First-principles data

Calculations on Mg<sub>3</sub>Pd<sub>2</sub>Ag<sub>2</sub> [C2/m, no. 12] with DFT (r2SCAN) yield a Pd 4d contribution to N(E<sub>F</sub>) in states per eV per Pd atom of 0.11 and an Ag 4d contribution to N(E<sub>F</sub>) in states per eV per Ag atom of 0.028.

Calculations on MgTa<sub>5</sub>Ir<sub>6</sub> [Immm, no. 71] with DFT (r2SCAN) yield a Ta 5d contribution to N(E<sub>F</sub>) in states per eV per Ta atom of 0.39 and an Ir 5d contribution to N(E<sub>F</sub>) in states per eV per Ir atom of 0.20.

With DFT (r2SCAN), we obtain for InGa<sub>2</sub>Al [Pmmm, no. 47] an In 5s contribution to N(E<sub>F</sub>) in states per eV per In atom of 0.086, an In 5p contribution to N(E<sub>F</sub>) in states per eV per In atom of 0.34, a Ga 4s contribution to N(E<sub>F</sub>) in states per eV per Ga atom of 0.097, a Ga 4p contribution to N(E<sub>F</sub>) in states per eV per Ga atom of 0.29 and an Al 3p contribution to N(E<sub>F</sub>) in states per eV per Al atom of 0.17.

Calculations on Y2Ag2Zn15 [R-3m] with DFT (r2SCAN) yield an Y 4d contribution to N(E<sub>F</sub>) in states per eV per Y atom of 1.13, an Ag 4d contribution to N(E<sub>F</sub>) in states per eV per Ag atom of 0.037 and a Zn 3d contribution to N(E<sub>F</sub>) in states per eV per Zn atom of 0.008.

Calculations on CsCl-type HoMg with DFT (r2SCAN) yield a Ho 5d contribution to N(E<sub>F</sub>) in states per eV per Ho atom of 1.82.

With DFT (r2SCAN), we obtain for La<sub>2</sub>Ni<sub>4</sub>ZnP<sub>3</sub> [P-4m2, no. 115] a La 5d contribution to N(E<sub>F</sub>) in states per eV per La atom of 0.67, a La 4f contribution to N(E<sub>F</sub>) in states per eV per La atom of 0.099, a Ni 3d contribution to N(E<sub>F</sub>) in states per eV per Ni atom of 0.53, a Zn 3d contribution to N(E<sub>F</sub>) in states per eV per Zn atom of 0.014 and a P 3p contribution to N(E<sub>F</sub>) in states per eV per P atom of 0.31.

With DFT (r2SCAN), we obtain for La<sub>6</sub>RhAu<sub>2</sub>C [P2<sub>1</sub>/c, no. 14] a La 5d contribution to N(E<sub>F</sub>) in states per eV per La atom of 1.08, a La 4f contribution to N(E<sub>F</sub>) in states per eV per La atom of 0.10, a Rh 4d contribution to N(E<sub>F</sub>) in states per eV per Rh atom of 0.21, an Au 5d contribution to N(E<sub>F</sub>) in states per eV per Au atom of 0.064 and a C 2p contribution to N(E<sub>F</sub>) in states per eV per C atom of 0.22.

With r2SCAN+rVV10, we obtain for La<sub>4</sub>PtPTe<sub>2</sub> [P2/m, no. 10] a La 5d contribution to N(E<sub>F</sub>) in states per eV per La atom of 1.10, a La 4f contribution to N(E<sub>F</sub>) in states per eV per La atom of 0.091, a Pt 5d contribution to N(E<sub>F</sub>) in states per eV per Pt atom of 0.14, a P 3p contribution to N(E<sub>F</sub>) in states per eV per P atom of 0.091, a Te 5s contribution to N(E<sub>F</sub>) in states per eV per Te atom of 0.013 and a Te 5p contribution to N(E<sub>F</sub>) in states per eV per Te atom of 0.087.

Calculations on CaZnGa [P63/mmc] with DFT (r2SCAN) yield a Ca 3d contribution to N(E<sub>F</sub>) in states per eV per Ca atom of 0.38, a Zn 3d contribution to N(E<sub>F</sub>) in states per eV per Zn atom of 0.013, a Ga 4s contribution to N(E<sub>F</sub>) in states per eV per Ga atom of 0.012 and a Ga 4p contribution to N(E<sub>F</sub>) in states per eV per Ga atom of 0.64.

With DFT (r2SCAN), we obtain for La<sub>7</sub>In<sub>3</sub>N<sub>2</sub> [Cmmm, no. 65] a La 5d contribution to N(E<sub>F</sub>) in states per eV per La atom of 0.85, a La 4f contribution to N(E<sub>F</sub>) in states per eV per La atom of 0.091, an In 5s contribution to N(E<sub>F</sub>) in states per eV per In atom of 0.028, an In 5p contribution to N(E<sub>F</sub>) in states per eV per In atom of 0.41 and a N 2p contribution to N(E<sub>F</sub>) in states per eV per N atom of 0.063.

With DFT (r2SCAN), we obtain for NiPt<sub>2</sub> [Pnma, no. 62] a Ni 3d contribution to N(E<sub>F</sub>) in states per eV per Ni atom of 0.57 and a Pt 5d contribution to N(E<sub>F</sub>) in states per eV per Pt atom of 0.57.

Calculations on PdSbO4 [Pnc2] with DFT (r2SCAN) yield a Pd 4d contribution to N(E<sub>F</sub>) in states per eV per Pd atom of 0.66, a Sb 5s contribution to N(E<sub>F</sub>) in states per eV per Sb atom of 0.012, a Sb 5p contribution to N(E<sub>F</sub>) in states per eV per Sb atom of 0.029 and an O 2p contribution to N(E<sub>F</sub>) in states per eV per O atom of 0.15.